{"compound": "the reaction NH3* + Br* → NH2* + HBr* on W(110)", "method": "harmonic transition-state theory on RPBE//rev-vdW-DF2", "remark": "a lower path, on which other bonds change too, may exist", "log10 of the forward rate coefficient in s⁻¹ per surface site at 200 °C, for unit coverages of the reactants": -7.0, "log10 of the forward rate coefficient in s⁻¹ per surface site at 300 °C, for unit coverages of the reactants": -3.7, "log10 of the forward rate coefficient in s⁻¹ per surface site at 400 °C, for unit coverages of the reactants": -1.3, "log₁₀(k_−1/s⁻¹), reverse step, per site with θ = 1 for each reacting adsorbate, T = 300 °C": 9.3}
{"compound": "α-cristobalite SiO2(101) with 4.9 single silanols per nm²", "system": "band of the O-H stretch of weakly hydrogen-bonded OH bonded to Si (the lower in wavenumber of 2 such; one mode per cell) at the reacting site before the step O-HfCl3* + O → O-HfOCl2* + Cl (earlier: HfCl4 binds at O-H and loses Cl as HCl), 1.6 nm² cell", "method": "r2SCAN+rVV10", "mean bond length ⟨r⟩ of the stretching bonds [angstrom]": 0.968, "interatomic force constant along the bond axis, from the Cartesian Hessian [eV/Å²]": 47.3, "d(H···O) [angstrom]": 2.35}